Simulation summary

formula & space group & system & theory & remark & EA [eV] & measured \\
\hline
GaBSb₂(11-20) slab & P3m1 & 4.0 Å film & optB88-vdW & - & 4.30 & - \\
zinc-blende AlP(110) slab & F-43m & 9.7 Å film & DFT (PBE) & - & 4.73 & - \\
SnSSe & P3m1 & nanosheet, 2 layers & DFT-LDA & - & 5.67 & - \\
NaC(110) slab & I4₁/acd & 4.8 Å film & HSE06@PBE & - & 0.79 & - \\
MgZnO2 & P3m1 & (11-20) surface, 6.6 Å film & HSE06@PBE & - & 3.43 & - \\
alpha-cristobalite SiO₂(001) slab & P4₃2₁2 & 7.0 Å film & DFT (PBEsol) & - & 4.47 & SiO2 (amorphous): electron affinity = 0.9 eV (300 K, approximate) \\
LiSbTe₂(100) slab & P-42₁m & 11.0 Å film & DFT (PBEsol) & doubtful: the cell's symmetry or starting geometry may have kept it from a lower structure & 4.73 & - \\
CdP₄(010) slab & P2₁/c & 5.1 Å film & DFT (PBEsol) & doubtful: the cells may differ in a second way, such as a distortion that only some of them made, so their differences needn't come from the stated change & 4.84 & - \\
Ge₂SSe & Pmc2₁ & nanosheet, 3 layers & DFT-LDA & doubtful & 3.72 & - \\
RbKBrI(110) slab & P4/mmm & 14.1 Å film & SCAN & - & 1.45 & - \\
Sb4S3Se3 & P2/m & sheet, 3 layers & DFT-LDA & - & 5.09 & - \\
Sb₂Se₂Te & R3m & nanosheet, 1 layer & r²SCAN+rVV10 & doubtful & 4.72 & - \\
α-GaGeTe & - & nanosheet, 2 layers & hybrid DFT (HSE06) & - & 3.81 & - \\
Ga₂AlAs₂Sb(11-20) slab & P3m1 & 6.3 Å film & PBE+D3(BJ) & - & 4.72 & - \\
MgZn₄Te₅(11-20) slab & R3m & 4.4 Å film & RPBE & - & 2.61 & - \\
CdZnTe₂ & - & (11-20) surface slab, about 9 Å thick ({110} on the underlying cubic axes) & DFT (PBEsol) & - & 3.67 & - \\
FeB-type LaSi(010) slab & - & 4.0 Å film & DFT (PBE) & - & 2.28 & - \\
chalcopyrite CuGaSe₂(110) slab & - & 4.0 Å film & r²SCAN+D3(BJ) & - & 3.47 & CuGaSe2 (I-42d): electron affinity = 4 eV \\
InGaAlP₃(11-20) slab & P3m1 & 5.9 Å film & DFT (PBEsol) & - & 4.96 & - \\
SnBiSbTe₄ & R3m & nanosheet, 2 layers & rev-vdW-DF2 & doubtful & 4.50 & - \\
beta-NaFeO2-type ZnGeN₂(100) slab & - & 13.8 Å film & DFT (PBE) & - & 4.46 & - \\
α-CuInSe₂(110) slab & - & 4.2 Å film & DFT (PBEsol) & - & 4.14 & CuInSe2 (chalcopyrite, I-42d): electron affinity = 4.6 eV (300 K) \\
Li₂AuAlAs₂(11-20) slab & R3m & 6.4 Å film & RPBE & - & 3.97 & - \\
GaS & R-3m & nanosheet, 1 layer & r²SCAN+D3(BJ) & - & 3.47 & - \\
ZnSe & - & (110) surface slab, about 12 Å thick & hybrid DFT (HSE06) & - & 3.66 & - \\
Pb₅S₃SeTe(11-20) slab & R3m & 6.4 Å film & DFT (PBE) & - & 3.89 & - \\
SbAsO4 & P21/m & sheet, 1 layer & HSE06@PBE & - & 2.40 & - \\
Ge₂SeTe & P2₁/m & nanosheet, 2 layers & PBE0@PBE & doubtful: the cells may differ in a second way, such as a distortion that only some of them made, so their differences needn't come from the stated change & 3.37 & - \\
WMoSe₄ & Pmma & nanosheet, 1 layer & HSE06@PBE & - & 3.30 & - \\
HfSe₂ & - & neutral Se-site vacancy in a sheet, under +1% of biaxial strain in its plane, 36-atom cell & hybrid DFT (HSE06) & - & 4.61 & - \\
Pt₃Se₅S & - & nanosheet & DFT (PBEsol) & doubtful & 4.47 & - \\
HfS₃ & P2₁/m & nanosheet, 2 layers & optB86b-vdW & - & 5.00 & - \\